Computed values

[r2SCAN meta-GGA] orthorhombic GaIn₂O₄F in Pnma: magnetic moment = 0.0 μ_B/atom
[optB86b-vdW] AuSb16F47 in P1: magnetic moment = 0.0 μ_B/atom
[r2SCAN+D4] trigonal gold bismuth antimonide (Au₅Bi₂Sb₄) in P3̄m1: magnetic moment = 0.0 μ_B/atom
[r2SCAN meta-GGA] tetragonal yttrium protactinium arsenide (YPaAs₂) in I4₁/amd (remark: the magnetic order is undecided): magnetic moment = 0.2 μ_B/atom
[r2SCAN meta-GGA] orthorhombic Ba₄Hf₄O₁₃ in Immm: magnetic moment = 0.0 μ_B/atom
[r2SCAN meta-GGA] Cs2SnSe3 in Pnma: magnetic moment = 0.0 μ_B/atom
[r2SCAN meta-GGA] hexagonal Zr₅B₈Sb₂ in P6̄m2: magnetic moment = 0.0 μ_B/atom
[r2SCAN meta-GGA] Ni3Ga2Te2 in R-3m: magnetic moment = 0.0 μ_B/atom
[HSE06 hybrid DFT] xenotime-type holmium(III) arsenate (remark: 4f moments left out): magnetic moment = 0.0 μ_B/atom
[r2SCAN+U] monoclinic zinc ruthenium tungsten oxide (Zn₃RuW₄O₁₆) in P2/c: magnetic moment = 0.0 μ_B/atom
[r2SCAN meta-GGA] tetragonal magnesium cadmium zinc telluride (MgCd₂ZnTe₄) in I4̄: magnetic moment = 0.0 μ_B/atom
[r2SCAN meta-GGA] orthorhombic nickel gold nitride (Ni₃AuN) in Cmcm: magnetic moment = 0.0 μ_B/atom